aqueous-phase hydrolysis of the Ge-Si linkage by water in the Ge(SiH3)(OH)2-SiH3 cluster representing SiGe, no added explicit waters, c(etchant) = 1 mol dm⁻³, adduct-free direct pathway by ωB97M-V/SMD//B3LYP-D4 (remark: this method missed its lab check) → G(reactant complex) − G(separated reactants) at 25 °C 11.3 kJ mol⁻¹, Gibbs energy at 25 °C of the activated complex (forming Ge···O, breaking Ge···Si, transfer of H) minus that of the isolated reactants 180.3 kJ mol⁻¹, ΔG of the product complex vs. separated reactants (25 °C) -17.1 kJ mol⁻¹
a-In-Zn-O (cation ratio In:Zn = 1:1), O atom (neighbours Zn at 2.03 Å (which has 4 O), In at 2.12 Å (6 O), In at 2.12 Å (5 O), In at 2.54 Å (5 O)), undefected host, quenched structure no. 5, broadening width 1 eV, energies corrected to reproduce the experimental peak in ZnO by LAK with a full core hole on r2SCAN geometries (remark: such values missed their lab check; a learned potential made the glass) → X-ray absorption onset E_onset at the O K edge (0.25 Mb criterion) 531.29 eV, O K-edge absorption centroid position in the 528–548 eV window 538.43 eV, O K-edge XANES peak energy (peak 1 of 3) 533.5 eV, O K-edge absorption peak energy (2nd of 3 peaks) 537.6 eV, energy of the 3rd of 3 peaks in the O K-edge XAS spectrum 542.2 eV